PET-MAD-S 1.6 (machine-learned potential) run on HfZr3CN3 (R3m) finished: wavenumber of the lowest-lying optical phonon at the Brillouin zone centre (negative if imaginary) = 95.06 cm-1
PET-OMAD-S (machine-learned potential) run on WSeTe, sheet finished: wavenumber of the lowest-lying optical phonon at the Brillouin zone centre (negative if imaginary) = 137.3 cm-1
SevenNet-l3i5 (machine-learned potential) run on PbCdTe2 (R3m) finished: wavenumber of the lowest-lying optical phonon at the Brillouin zone centre (negative if imaginary) = 12.90 cm-1
PET-MAD-S 1.6 (machine-learned potential) run on Mo₂Nb₃N₅ (R3̄m, No. 166) finished: wavenumber of the lowest-lying optical phonon at the Brillouin zone centre (negative if imaginary) = -172.4 cm-1
LDA run on germanium selenide, 2D sheet, both in-plane lattice constants changed by +0.75% finished: wavenumber of the lowest-lying optical phonon at the Brillouin zone centre (negative if imaginary) = 23.99 cm-1
PBEsol run on 15R-zinc sulfide, at p = 9 GPa finished: wavenumber of the lowest-lying optical phonon at the Brillouin zone centre (negative if imaginary) = 43.21 cm-1, ε∞ (isotropic average) = 6.093, orientationally averaged refractive index in the long-wavelength limit = 2.469, optical birefringence (extraordinary minus ordinary) = 0.015 [observed: ZnS (phase not stated) at ambient pressure: electronic permittivity = 5.1, refractive index = 2.36 (Ag-activated scintillator); ZnS (wurtzite, P63mc) at ambient pressure: size of the birefringence = 0.004 (single crystal, at 1400 nm)]
PBE run on TaP (P-6m2), +2.4% biaxial strain in the (0001) plane, other dimensions held finished: wavenumber of the lowest-lying optical phonon at the Brillouin zone centre (negative if imaginary) = 301.6 cm-1
PBE run on hcp Ag (P63/mmc) finished: wavenumber of the lowest-lying optical phonon at the Brillouin zone centre (negative if imaginary) = 62.83 cm-1
RPBE run on HfNiSi (F4̄3m, No. 216), +1.5% uniaxial deformation along [001] finished: wavenumber of the lowest-lying optical phonon at the Brillouin zone centre (negative if imaginary) = 228.0 cm-1
vdW-DF-C09 run on indium monotelluride-I, -2.25% uniaxial deformation along [110] finished: wavenumber of the lowest-lying optical phonon at the Brillouin zone centre (negative if imaginary) = 17.27 cm-1
PBEsol run on WO3 (Pm-3m), +1.5% biaxial strain in the (110) plane finished: wavenumber of the lowest-lying optical phonon at the Brillouin zone centre (negative if imaginary) = -364.2 cm-1
PBE run on GaYO₃ (R3̄c, No. 167) finished: wavenumber of the lowest-lying optical phonon at the Brillouin zone centre (negative if imaginary) = -125.6 cm-1
PET-OMat-S (machine-learned potential) run on RhAgCd₂ (Fm3̄m, No. 225), in the AuAgCd₂ lattice finished: wavenumber of the lowest-lying optical phonon at the Brillouin zone centre (negative if imaginary) = 64.94 cm-1
PET-OMAD-S (machine-learned potential) run on TaSi3C4 (P3m1) finished: wavenumber of the lowest-lying optical phonon at the Brillouin zone centre (negative if imaginary) = 54.74 cm-1
PBE run on titanium monosilicide (Cmmm, No. 65), biaxially strained by +3% in the (001) plane finished: wavenumber of the lowest-lying optical phonon at the Brillouin zone centre (negative if imaginary) = 124.7 cm-1
r2SCAN run on ZrGa₃ (I4/mmm, No. 139) finished: wavenumber of the lowest-lying optical phonon at the Brillouin zone centre (negative if imaginary) = 54.16 cm-1